rev-vdW-DF2 predicts that solid iridium 2,4-pentanedionate (Ir(C5H7O2)3) (molecular crystal, space group P21/c, Z = 4 in the primitive cell, hypothetical structure based on the Cr analogue) has a mean Ir-O bond length of 2.021 Å, a shortest intermolecular O-H contact of 2.29 Å, a shortest intermolecular C-H contact of 2.75 Å, a shortest intermolecular H-H contact of 2.20 Å and a shortest intermolecular Ir-C contact of 4.34 Å.

rev-vdW-DF2 predicts that solid Ir(C7H9O2)3 (C7H9O2 has SMILES CC(=O)C1=C([O-])CCC1) (molecular crystal, space group P21/c, Z = 4 in the primitive cell, hypothetical structure based on the Al analogue) has a mean Ir-O bond length of 2.025 Å, a shortest intermolecular C-H contact of 2.49 Å, a shortest intermolecular O-H contact of 2.24 Å and a shortest intermolecular H-H contact of 2.11 Å.